First-principles data

When Cu on Zn's site next to S on O's site in wurtzite ZnO (P63mc) (charge +1, spin 1, about Cs symmetry, nucleus: S with 1 Cu at 2.24 Å and 3 Zn at 2.29 Å, part of the defect, 2.24 Å from the atom with the most spin) is calculated with DFT-HSE06 (remark: the isotropic part lacks core polarization), the smallest-magnitude principal component of A(³³S) is -2.67 MHz, the sulfur-33 hyperfine interaction principal value of second-largest magnitude is -4.66 MHz and the ³³S principal hyperfine coupling constant of largest magnitude is 56.0 MHz.
When S(C)-Fᵢ in 4H-SiC (4H polytype, charge 0, spin 1/2, on the hexagonal site of C, about Cs symmetry, nucleus: S with 4 Si at 2.16 to 2.25 Å and 1 F at 2.26 Å, part of the defect, 2.16 Å from the atom with the most spin) is calculated with DFT-HSE06 (remark: probably depends on the cell's size; the isotropic part lacks core polarization), the smallest-magnitude principal component of A(³³S) is 50.7 MHz, the sulfur-33 hyperfine interaction principal value of second-largest magnitude is 51.8 MHz and the ³³S principal hyperfine coupling constant of largest magnitude is 57.3 MHz.